{"formula": "HfZrTiNi₄As₂P₂", "sg": "Pm, no. 6", "xc": "BEEF-vdW", "remark": "doubtful: the average over energy may be far from the value at the Fermi level itself, and can even change the other way", "electronic density of states near the Fermi level (within about 0.4 eV) [states/eV per atom]": 0.393}
{"formula": "Hf₃RhCu₂Al₃", "sg": "P31m, no. 157", "case": "Al_Cu× center, supercell size: 54 atoms", "xc": "r²SCAN-L", "electronic density of states near the Fermi level (within about 0.4 eV) [states/eV per atom]": 0.566}
{"formula": "MoCr₂", "sg": "P6₃/mmc, no. 194", "xc": "r2SCAN meta-GGA", "electronic density of states near the Fermi level (within about 0.4 eV) [states/eV per atom]": 1.235}
{"formula": "Y₂Ir₃Ga", "sg": "R3̄m, no. 166", "xc": "OFR2", "electronic density of states near the Fermi level (within about 0.4 eV) [states/eV per atom]": 0.630}